{"formula": "aluminium arsenide", "case": "(Si_Al–v_Al) defect complex, charge -2, atom: As with 3 Al at 2.40 to 2.41 Å, 2.2 Å from the defect", "xc": "DFT-r2SCAN", "remark": "leaves out electrons in basins with no nucleus", "ground-state Bader charge of As [e]": -1.80, "Bader charge difference Δq of As (defective minus pristine crystal) [e]": 0.19}